DFT results

HSE run on near-interface V_O–N complex for a-Al2O3 on ZnO(11-20), 0.5 angstroms inside the ZnO from interface 1 (remark: one site in one model; a metastable level; the defect moves or rebonds away from this site; an unsure charge correction; its depth differs with its charge; this method missed its lab check) finished: thermodynamic charge-state transition energy (+5/+4) from the valence band top of ZnO = 1.01 eV